DFT results

[r2SCAN] tetragonal Y₂Cu₄InGa₃ in P4̄m2: hyperbolic window width = 0.00 eV, ⟨ε2^inter⟩ (800–2500 nm) = 29
[r2SCAN] tetragonal Mg₂PtAu in P4/mmm: hyperbolic window width = 0.00 eV, ⟨ε2^inter⟩ (800–2500 nm) = 38
[r2SCAN] Ti5VC4 in C2/m: hyperbolic window width = 0.00 eV, ⟨ε2^inter⟩ (800–2500 nm) = 37
[r2SCAN] hexagonal Sc₅Rh₃ in P6₃/mcm: hyperbolic window width = 0.00 eV, ⟨ε2^inter⟩ (800–2500 nm) = 44
[r2SCAN] Mg12In3Sn in P4/mmm: hyperbolic window width = 0.00 eV, ⟨ε2^inter⟩ (800–2500 nm) = 40
[r2SCAN] tetragonal Mg₄Pd₅In in P4/mmm: hyperbolic window width = 0.00 eV, ⟨ε2^inter⟩ (800–2500 nm) = 15
[r2SCAN] La2Ni4GaSn3 in P-4m2: hyperbolic window width = 0.00 eV, ⟨ε2^inter⟩ (800–2500 nm) = 26
[r2SCAN] tetragonal Ti₅PdPt₂ in P4̄m2: hyperbolic window width = 0.00 eV, ⟨ε2^inter⟩ (800–2500 nm) = 53